a-Pt0.50Si0.50/Si interface model 1 with Sb_Si in plane 1 (site 1, 4 Si in the first shell) by HSE06+SOC → segregation energy from the bulk -1.08 eV, shift of the electron barrier -0.355 eV